{"compound": "reaction MoH* + H* → Mo* + H2* on Mo(111)", "method": "harmonic transition-state theory on optB88-vdW//rev-vdW-DF2", "remark": "the same calculation in rev-vdW-DF2 missed its lab check on barriers; a lower minimum lies just before the saddle; only an estimate, as no saddle converged", "log10 of the forward rate constant in s⁻¹ (200 °C, per site at unit coverages)": 2.9, "log10 of the forward rate constant in s⁻¹ (300 °C, per site at unit coverages)": 4.9, "log10 of the forward rate constant in s⁻¹ (400 °C, per site at unit coverages)": 6.3}
{"compound": "I-loss channel forming AlF2⁻ in DEA to gaseous AlF2I", "method": "B2GP-PLYP-D3(BJ)//ωB97X-D3(BJ)", "remark": "not checked against measurements", "thermochemical threshold energy at 0 K [eV]": 1.57}
{"compound": "appearance of Cl⁺ from gaseous WCl3Br under electron impact (co-products: WCl2Br + 2 e⁻)", "method": "PBE0-D3(BJ)//ωB97X-D3(BJ)", "remark": "not checked against measurements", "thermochemical threshold energy at 0 K [eV]": 16.84}
{"compound": "wurtzite ZnO", "space_group": "P63mc", "system": "Sb on Zn's site, charge +2, spin 1/2, about C3v symmetry, nucleus: Zn with 4 O at 1.93 to 2.09 Å, 3.35 Å from the atom with the most spin, mean of 3 alike", "method": "DD-PBE0 on HSE06 geometries", "remark": "this charge is never the stable one; the isotropic part lacks core polarization", "isotropic ⁶⁷Zn hyperfine coupling a [MHz]": 0.89, "axial ⁶⁷Zn hyperfine coupling b (A∥ = a + 2b) [MHz]": 0.32}
{"compound": "gas-phase reaction Cd(NMe2)2 → Cd(NMe2) + NMe2", "method": "PBE0-D3(BJ)", "Cd-N distance to the leaving ligand in the reactant [Å]": 1.996, "total Wiberg-Mayer bond order to the leaving ligand": 0.52, "relaxed force constant of the bond that breaks [N/m]": 247, "Bader charge on the leaving ligand in the reactant [e]": -0.49, "electronic dissociation energy to unrelaxed fragments [kJ/mol]": 222}
{"compound": "amorphous InGaZnO_x (In/Ga/Zn molar ratio 2/1/1)", "system": "In atom (neighbours O at 2.03, 2.05, 2.07, 2.19 and 2.52 Å; nearest metal Ga at 3.07 Å; 3.07 Å from the defect) at interstitial H (charge +1; as a hydroxyl; nearest metals Zn at 2.5 Å, In at 2.5 Å, In at 2.6 Å, Ga at 2.7 Å and In at 3.1 Å)", "method": "r2SCAN meta-GGA", "remark": "such values missed their lab check, which had only other elements; a learned potential made the glass", "quadrupole coupling C_Q of ¹¹⁵In [MHz]": 366, "field-gradient asymmetry η": 0.59}
{"compound": "neutral Rb atom interacting with a neutral Lu atom in vacuum", "system": "lowest state identified, atoms colliding head-on, vs. initial relative kinetic energy", "method": "scalar-relativistic MP2", "remark": "not checked against measurements", "distance of closest approach (at 1 eV) [Å]": 2.853, "distance of closest approach (at 3 eV) [Å]": 2.306, "distance of closest approach (at 10 eV) [Å]": 1.844, "distance of closest approach (at 30 eV) [Å]": 1.510, "distance of closest approach (at 100 eV) [Å]": 1.186, "distance of closest approach (at 300 eV) [Å]": 0.927}
{"compound": "the gas-phase reaction Al(CH3CH(CH3)O)Cl2 → Al(CH3)Cl2 + CH3CHO", "method": "transition-state theory on CCSD(T)//PBE0-D3(BJ) with Lindemann falloff", "remark": "the same calculation in ωB97M-V missed its lab check on main-group rates; the saddle lies below the separated products", "log10 of the rate constant in s⁻¹ (300 °C, in 100 Pa of N2)": -0.4}
{"compound": "indium zinc oxide (amorphous, 1 In per 5 Zn)", "system": "O atom (bonded to 1 In and 3 Zn; 3.87 Å from the defect) at interstitial H (charge +1; as a hydroxyl; nearest metals Zn at 2.4 Å, Zn at 2.5 Å, Zn at 2.6 Å, Zn at 2.6 Å and Zn at 2.7 Å)", "method": "LAK on r2SCAN geometries", "remark": "such values missed their lab check; a learned potential made the glass; includes a lasting rearrangement of the glass", "quadrupole coupling C_Q of ¹⁷O [MHz]": -1.46}
{"compound": "one Na atom on free-standing monolayer graphene with a single C vacancy at 2% biaxial stretching", "method": "rev-vdW-DF2 on r2SCAN+rVV10 geometries", "remark": "not checked against measurements; the saddle is unconfirmed; assumes that the spin changes freely", "barrier to pass through the sheet from where it lands [eV]": 4.89}
{"compound": "LaPd2Ge2", "space_group": "I4/mmm", "system": "r2SCAN structure", "method": "HSE06 hybrid DFT", "ballistic conductance per area (across the (001) plane) [×10¹⁵ S/m²]": 0.741, "ballistic conductance per area (across the (100) plane) [×10¹⁵ S/m²]": 0.512, "ballistic conductance per area (across the (110) plane) [×10¹⁵ S/m²]": 0.508, "ballistic conductance per area (across the (101) plane) [×10¹⁵ S/m²]": 0.574, "ballistic conductance per area (across the (111) plane) [×10¹⁵ S/m²]": 0.539}
{"compound": "GaN", "system": "substitutional Si on the N site, net spin moment: 1 μB for charge +2, 2 μB for charge +1, metastable defect configuration for charge +1", "method": "DD-r2SCAN", "remark": "it has rearranged away from the named sites; one charge is never the lowest (negative U); the same atoms are lower as another defect; from an extrapolated curve; such barriers missed their lab check, and real ones can be far lower", "classical capture barrier from the configuration-coordinate curves (electron capture at charge +2) [eV]": 0.02}